Calculated properties

formula  case  theory  remark  barrier to hop into a neighbouring Pd vacancy [eV]
beryllium in place of an palladium atom in amorphous Pd₈₀Si₂₀  mean over sites  r²SCAN  not checked against measurements; a learned potential made the glass; sites were chosen for an easy hop of the host's atom  0.55